Calculated properties

Crystal, Symmetry, Case, Functional, Remark, Result, measured
CdHgSSe, Pmm2, -, r2SCANh, -, calculated Eg^dir 0.847 eV, -
TiCoTe4, P2/m, -, SCAN, doubtful: it includes the strain energy of another functional's geometry, ΔHf -0.4 eV/atom, -
AlGaO3, Cm, (001) plane strained biaxially by +1.5%, GGA-PBEsol, -, length of lattice vector a 12.22 Å; unit-cell parameter b 3.028 Å; unit-cell parameter c 5.695 Å; mass density 4.703 g/cm3; average nearest-neighbor distance 1.835 Å; shortest Al–X distance (X in the first shell) 1.780 Å, -
ZnPbTe2, R-3m, -, GGA-PBEsol, -, V/N 28 Å³/atom, -
InLi5P, P4/mmm, -, r²SCAN, doubtful: it includes the strain energy of another functional's geometry, ΔHf -0.5 eV/atom, -
SrAg4PBi, R3m, -, SCAN, doubtful: it includes the strain energy of another functional's geometry, ΔHf -0.2 eV/atom, -
Hf2Zr2S3Se5, -, sheet, DFT-LDA, doubtful, ionization potential 6.0 eV, -
WZrGe4, P2, (001) plane strained biaxially by +0.5%, GGA-PBE, -, D(E) averaged from about 0.4 eV below to about 0.4 eV above EF 0.358 states/eV per atom; elastic strain energy 0.781 meV/atom; mean biaxial stress (tension positive) 1.608 GPa, -
TaMo3S8, P-6m2, -, PBEsol+D3(BJ)-ATM, -, calculated band gap 0.0 eV, -
In7PAs6, R3, +3% biaxial (11-20) strain at constant perpendicular cell length, GGA-PBEsol, -, elastic strain energy 19.46 meV/atom; mean biaxial stress (tension positive) 3.516 GPa, -
NaAuClI, Pmm2, -, PBE+D3(BJ), -, calculated Eg^dir 1.282 eV, -
PbNb2O6 (lead metaniobate), R3, -, GGA-PBEsol, -, length of lattice vector a 10.47 Å; unit-cell parameter c 11.49 Å; mass density 6.701 g/cm3; average nearest-neighbor distance 1.973 Å; shortest Pb–X distance (X in the first shell) 2.303 Å; first-shell Pb bond distance (max.) 2.910 Å, PbNb2O6 (phase not stated): density 6.6 g/cm³ (298 K)